Computed values

Pt2GaBi (space group P2_1/m)
functional: r2SCAN
permittivity at 633 nm (ε1): -9.9
permittivity at 633 nm (ε2): 18

Fe7Ga (space group I4/mmm)
functional: r2SCAN
formation energy: -0.06 eV per atom

Sc3PdAl3Si2 (space group P-62m)
functional: r2SCAN
wavelength (dip in reflectance): 390 nm
reflectance (dip in reflectance): 46 %

TiNbNi (space group Ima2)
functional: r2SCAN
volume: 15.1 Å³ per atom